(100)-oriented Au$_4$In surface in I4/m, 9.9 Å film by TM → electron work function 4.64 eV
AsMnS$_4$, two-dimensional (2D) nanosheet by LDA → electron work function 5.67 eV
(100)-oriented Au$_3$Sn$_4$ surface in C2/m, 3.8 Å film by HSE06 → electron work function 4.54 eV
(010)-oriented AgCaGe$_2$ surface in Pnma, 10.8 Å film by PBEsol → electron work function 3.85 eV